r2SCAN gives MgCdS2 in R3m a maximum thickness-shear electromechanical coupling coefficient k² of 4.6 %, a max. e31,f (clamped film) of 0.33 C/m² and a maximum energy harvesting figure of merit of 1.6 GPa.

r2SCAN+U+rVV10 gives V(SO4)2 in C2/m a max. phonon frequency of 1416 cm-1, a highest long-wavelength LO phonon frequency ω_LO of 1415 cm-1, an average phonon frequency ⟨ω⟩ of 519 cm-1, a T_D derived from the average phonon frequency of 995 K, a largest phonon DOS gap of 200 cm-1 and a vibrational zero-point energy of 96.5 meV per atom.

r2SCAN predicts that the Ge 3d XPS peak of HfIrGe in Pnma (reference: germanium, in space group 227) has a BE relative to E_F of 28.73 eV, a chemical shift of the core level of -0.63 eV, an initial-state core-level shift of -0.35 eV and a screening contribution to the core-level shift of -0.28 eV.

HSE06+SOC gives holes in the valence band of BaMg5Sb4 in P-3m1 a 600 K Seebeck coefficient when doped to 1e+18 carriers per cubic centimeter of 467 μV/K, a 600 K Seebeck coefficient when doped to 1e+19 carriers per cubic centimeter of 285 μV/K, a 600 K Seebeck coefficient when doped to 1e+20 carriers per cubic centimeter of 135 μV/K and a 600 K Seebeck coefficient when doped to 1e+21 carriers per cubic centimeter of 41 μV/K.

r2SCAN gives Ca5Ir3O12 in P-62m (remark: may be too low, without LO-TO splitting) a max. phonon frequency of 672 cm-1.

r2SCAN and r2SCAN+rVV10 gives C8H12FeK2N12 in R-3 a high-frequency dielectric constant of 2.57, an ionic dielectric constant of 2.21, a n of 1.60, a birefringence of 0.097, an optical reflectivity at photon energies below E_g of 0.054 and a clamped-ion polarisability of 33.7 Å³ per formula unit.

HSE06+SOC predicts that holes in the valence band of BaLaAuTe3 in Cmcm has a 300 K Seebeck coefficient when doped to 1e+18 carriers per cubic centimeter of 373 μV/K, a 300 K Seebeck coefficient when doped to 1e+19 carriers per cubic centimeter of 192 μV/K, a 300 K Seebeck coefficient when doped to 1e+20 carriers per cubic centimeter of 85 μV/K and a 300 K Seebeck coefficient when doped to 1e+21 carriers per cubic centimeter of 23 μV/K.

r2SCAN+U and HSE06 gives K2NiF4-type Pr2NiO4 a static k value of 37.8.

HSE06+SOC predicts that electrons as charge carriers in Mg2CdZnO4 in I-42m has a 600 K Seebeck coefficient when doped to 1e+18 carriers per cubic centimeter of -430 μV/K, a 600 K Seebeck coefficient when doped to 1e+19 carriers per cubic centimeter of -238 μV/K and a 600 K Seebeck coefficient when doped to 1e+20 carriers per cubic centimeter of -84 μV/K.

r2SCAN+SOC predicts that electrons in Ba4MgSi2N6 in Fddd has a peak τ-scaled power factor σS²/τ at 300 K of 8.6 ×10¹⁰ W/(m K² s), a peak τ-scaled power factor σS²/τ at 600 K of 20 ×10¹⁰ W/(m K² s) and a peak τ-scaled power factor σS²/τ at 900 K of 29 ×10¹⁰ W/(m K² s).

r2SCAN predicts that La2SnO2 in I4/mmm has a density of states at the Fermi energy including spin-orbit interaction of 0.30 per eV per atom.

r2SCAN gives Pr2SiO4Te in Pbcm (at 300 K) a κ_lat (a axis) of 3.0 W/(m·K), a b-axis lattice thermal conductivity of 3.1 W/(m·K) and a κ_ph ∥ c of 2.2 W/(m·K).

r2SCAN+rVV10 gives Ba2TmInSe5 in Cmc2_1 (at 600 K) a κ_lat (a axis) of 1.5 W/(m·K), a b-axis lattice thermal conductivity of 0.55 W/(m·K) and a κ_ph ∥ c of 0.72 W/(m·K).

r2SCAN+rVV10 predicts that Ruddlesden-Popper rubidium tetrachlorocadmate (remark: without LO-TO splitting) has a highest phonon wavenumber at q = 0 (without LO–TO splitting) of 272 cm-1.

r2SCAN+SOC gives electrons as charge carriers in Ca3Te2Se in Immm a 600 K Seebeck coefficient when doped to 1e+18 carriers per cubic centimeter of -581 μV/K, a 600 K Seebeck coefficient when doped to 1e+19 carriers per cubic centimeter of -384 μV/K, a 600 K Seebeck coefficient when doped to 1e+20 carriers per cubic centimeter of -195 μV/K and a 600 K Seebeck coefficient when doped to 1e+21 carriers per cubic centimeter of -59 μV/K.

HSE06+SOC gives holes in the valence band of Ag2Sc2TiS6 in P-31m a 900 K Seebeck coefficient when doped to 1e+18 carriers per cubic centimeter of 691 μV/K, a 900 K Seebeck coefficient when doped to 1e+19 carriers per cubic centimeter of 501 μV/K, a 900 K Seebeck coefficient when doped to 1e+20 carriers per cubic centimeter of 310 μV/K and a 900 K Seebeck coefficient when doped to 1e+21 carriers per cubic centimeter of 139 μV/K.

HSE06+SOC gives electrons in C6H3Li2N3O7 in P21 a 300 K Seebeck coefficient when doped to 1e+18 carriers per cubic centimeter of -677 μV/K, a 300 K Seebeck coefficient when doped to 1e+19 carriers per cubic centimeter of -479 μV/K, a 300 K Seebeck coefficient when doped to 1e+20 carriers per cubic centimeter of -282 μV/K and a 300 K Seebeck coefficient when doped to 1e+21 carriers per cubic centimeter of -100 μV/K.

r2SCAN predicts that cubic Laves phase NbCr2 has a Raman shift of the strongest line of 198 cm-1.

r2SCAN+U+rVV10 predicts that NiHfCl6 in P-31c (at 300 K) has a median v_g of heat-carrying phonons along the direction of lowest κ of 1.2 km/s and a τ_median of heat carriers along the axis of smallest κ of 16 ps.

HSE06 predicts that the Ba 3d5/2 core level of cubic BaZrO3 in Pm-3m has a binding energy E_B (E_VBM = 0) of 773.33 eV.

r2SCAN+U gives vanadyl selenite in P2_1/c a vibrational Helmholtz energy A_vib at 50 K of 73 meV per atom, a vibrational Helmholtz energy A_vib at 100 K of 72 meV per atom, a vibrational Helmholtz energy A_vib at 200 K of 63 meV per atom, a vibrational Helmholtz energy A_vib at 298 K of 47 meV per atom, a vibrational Helmholtz energy A_vib at 600 K of -37 meV per atom and a vibrational Helmholtz energy A_vib at 1000 K of -202 meV per atom.

r2SCAN gives La3YO6 in R-3 an α_a (300 K) of 7.8 ppm/°C, a thermal expansion coefficient along the b axis at 300 K of 7.8 ppm/°C and a coefficient of thermal expansion (CTE) in the c direction at 300 K of 6.4 ppm/°C.

r2SCAN+rVV10 predicts that RhSeF in P3m1 (at 300 K) has a median v_g of heat-carrying phonons along the direction of lowest κ of 1.2 km/s and a τ_median of heat carriers along the axis of smallest κ of 33 ps.

r2SCAN+SOC predicts that electrons in In2S in P31m (remark: The undoped crystal's own electrons and holes change the coefficient by 10 μV/K or more up to 10²⁰ per cm³ at 300 K, up to 10²⁰ at 600 K and up to 10²¹ at 900 K, and the second set's often at heavier doping and lower temperature too. Those values, of which some even have their sign reversed, hang on the overlap, and on giving electrons and holes the same relaxation time. r2SCAN can close a real gap. HSE06 gives these bands no gap) has a 600 K Seebeck coefficient when doped to 1e+18 carriers per cubic centimeter of 54 μV/K, a 600 K Seebeck coefficient when doped to 1e+19 carriers per cubic centimeter of 53 μV/K, a 600 K Seebeck coefficient when doped to 1e+20 carriers per cubic centimeter of 39 μV/K and a 600 K Seebeck coefficient when doped to 1e+21 carriers per cubic centimeter of -69 μV/K.

HSE06+SOC predicts that electrons as charge carriers in AgAlTeSe in I2_12_12_1 has a 600 K Seebeck coefficient when doped to 1e+18 carriers per cubic centimeter of -360 μV/K, a 600 K Seebeck coefficient when doped to 1e+19 carriers per cubic centimeter of -176 μV/K and a 600 K Seebeck coefficient when doped to 1e+20 carriers per cubic centimeter of -56 μV/K.

r2SCAN+U gives NaMnCrF6 in P321 (at 600 K) a κ_lat (a axis) of 1.5 W/(m·K), a b-axis lattice thermal conductivity of 1.5 W/(m·K) and a κ_ph ∥ c of 1.1 W/(m·K).

r2SCAN gives YAl2Si2 in P-3m1 a resistivity ρ at 300 K of 15.0 uOhm cm.

r2SCAN+rVV10 and r2SCAN predicts that YbBr2 in Pbca has a strongest IR peak position of 109 cm-1, an IR intensity of the most intense mode of 48.8 km/mol, a total infrared absorption intensity of 217 km/mol and a highest infrared-active longitudinal optical mode frequency of 169 cm-1.

r2SCAN+rVV10 gives copper carbodiimide in Cmcm a ΔH_f of 0.27 eV atom⁻¹.

HSE06+SOC predicts that holes in the valence band of scandium aluminate perovskite has a peak τ-scaled power factor σS²/τ at 300 K of 6.8 ×10¹⁰ W/(m K² s), a peak τ-scaled power factor σS²/τ at 600 K of 21 ×10¹⁰ W/(m K² s) and a peak τ-scaled power factor σS²/τ at 900 K of 33 ×10¹⁰ W/(m K² s).

r2SCAN+U predicts that LiMn4O8 in P2_12_12_1 has a mean onsite force constant of the lithium atoms of 67 N/m, a mean onsite force constant of the manganese atoms of 421 N/m and a mean onsite force constant of the oxygen atoms of 235 N/m.

r2SCAN predicts that sodium tetrahydroxozincate in P2_1/c has a vibrational Helmholtz energy A_vib at 50 K of 146 meV per atom, a vibrational Helmholtz energy A_vib at 100 K of 145 meV per atom, a vibrational Helmholtz energy A_vib at 200 K of 136 meV per atom, a vibrational Helmholtz energy A_vib at 298 K of 120 meV per atom, a vibrational Helmholtz energy A_vib at 600 K of 43 meV per atom and a vibrational Helmholtz energy A_vib at 1000 K of -107 meV per atom.